Within N12, an ordered Sn0.2Ge0.4Si0.4(001) slab (C2/m) (11.0 Å slab, dangling bonds saturated with H) is found to have an electron affinity χ of 3.51 eV.

Within PBEsol, CdHg2Se3 (Cmc21) is found to have a formation energy from the elements of -0.31 eV/atom.

Within HISS, a film, in (11-20) orientation, of Mg4Pt2GaGe (film thickness ~11 Å, plane indexed on the ordered lattice, Ag replacing the outermost Mg atoms) is found to have a work function φ of 4.67 eV.

The (110) surface of K2ZrF6 (C2/c) (11.3 Å film) was studied in HISS, where its theoretical lowest direct bandgap equals 9.052 eV.

Within BEEF-vdW, La2YGa6 (R-3m) is found to have a formation energy from the elements of -0.66 eV/atom.

The (11-20) surface of Mg2Cd3SeTe4 (R3m) (9.0 Å film) was studied in r²SCAN, where its specific surface energy equals 0.31 J/m^2.

Within HSE06, neutral antisite platinum on the copper sublattice in Ba3Pt7Cu2 (R-3m) (36 atoms per supercell, pure elements as reference) (remark: doubtful: it includes the strain energy of another functional's geometry) is found to have a formation enthalpy of 0.10 eV.

a SrMgCu2Zn2(11-20) slab (P-3m1) (slab thickness = 4.3 Å) was studied in r²SCAN, where its specific surface energy equals 1.00 J/m^2.

A film, in (010) orientation, of ordered Cd0.8Zn0.2S (film thickness ~10 Å, {110}-oriented with respect to the parent cubic axes, Se in place of the outermost S) was studied in HSE06, where its theoretical band gap equals 2.37 eV.

A phosphorus substitutional on oxygen in Mg2VO4 (Fd-3m) (substituted fraction x = 1/16) was studied in PBEsol, where its a-axis lattice constant equals 8.459 angstrom, its mean nearest-neighbor distance d_NN of the dopant site equals 2.032 angstrom and its relative change in volume per atom equals 4.738 %.

Within r²SCAN+D3(BJ), a neutral tellurium vacancy defect (site 2 of 2) in titanium ditelluride (P6_3mc) (supercell of 24 atoms) is found to have a mean radial shift ⟨Δr⟩ of the defect's first neighbours (negative if inward) of 0.301 angstrom and a maximum host-atom displacement of 0.327 angstrom.

The (100) surface of In2AlAs3 (C2) (18.9 Å film) was studied in HSE12, where its electron affinity χ equals 3.87 eV.

Within MACE-MPA-0 (machine-learned potential), CaLa2Cu2O6 (I4/mmm) is found to have an elastic tensor component C44 of 29.46 GPa, a Hill-averaged Poisson ratio of 0.330, a speed of sound (longitudinal, polycrystalline) of 5.710 km/s, a polycrystalline shear wave velocity of 2.880 km/s and an elastic Debye temperature θ_D of 408.0 K.

The (11-20) surface of CuSiAsS (R3m) (3.8 Å film) was studied in HSE06, where its theoretical lowest direct bandgap equals 2.012 eV.

Within r²SCAN, the (110) surface of Ir2CuZn (P4mm) (3.8 Å film) is found to have a mean NN distance of 2.496 angstrom, an extent of the slab's atomic coordinates along the surface normal of 2.675 angstrom and a smallest interatomic separation of 2.398 angstrom.

An iron substitutional on rhodium in BaRh2P2 (I4/mmm) (substituted fraction x = 1/10) was studied in PBEsol, where its mean density of states in a window of roughly ±0.4 eV centred on E_F equals 0.595 states/eV per atom.

Within BEEF-vdW, a selenium substitutional on sulfur in AgPS (Pnma) (substituted fraction x = 1/8) is found to have a theoretical energy gap between occupied and unoccupied states of 0.185 eV.

Au substituting for Ti in Ti2C (I41/amd) (1 in 16) was studied in rev-vdW-DF2, where its mean density of states in a window of roughly ±0.4 eV centred on E_F equals 0.685 states/eV per atom.

A neutral Zn vacancy (site 6 of 6) in MgZn6S6Se (R3m) (42-atom cell) was studied in LDA (remark: doubtful: the moment doesn't fit the electron count, so bands are partly filled on this k-mesh), where its net spin magnetisation per cell equals 1.026 μB and its largest single-site spin moment (m_max) equals 0.185 μB.

Within r²SCAN, a TiPd2(001) slab (I4/mmm) (slab thickness = 17.2 Å) is found to have a mean density of states in a window of roughly ±0.2 eV centred on E_F of 0.816 states/eV per atom.

Within PBEsol, a neutral barium vacancy defect in BaCu2In (R-3m) (supercell of 32 atoms) is found to have a mean density of states in a window of roughly ±0.4 eV centred on E_F of 0.547 states/eV per atom.

Within PBEsol, the (110) surface of HfNi2Ga (Fm-3m) (8.5 Å film) is found to have a mean density of states in a window of roughly ±0.2 eV centred on E_F of 0.610 states/eV per atom.

Sr3Au2Sn2 (C2/m) was studied in r²SCAN+D3(BJ)-ATM, where its mean density of states in a window of roughly ±0.2 eV centred on E_F equals 0.410 states/eV per atom.

Within vdW-DF-cx, Ti2Pt3 (Cmcm) is found to have a mean density of states in a window of roughly ±0.2 eV centred on E_F of 0.643 states/eV per atom.